compound	case	theory	remark	common logarithm of that cell's permeation coefficient in mol/(m s Pa) for a dilute gas at 200 °C	common logarithm of that cell's permeation coefficient in mol/(m s Pa) for a dilute gas at 400 °C
amorphous GeS2	one NH3 molecule, at one cell's bottleneck, in a ring of 11 Ge and 11 S atoms, centred 2.4 Å from the nearest atom of the undisturbed glass, closest contact H to S 2.24 Å	transition-state theory on r2SCAN+rVV10	not checked against measurements; a learned potential made the glass; the barrier is only a lower bound for its path; a lower path may be missing; uncertain by an order of magnitude or more; a real film may be far more permeable	-19.4	-17.8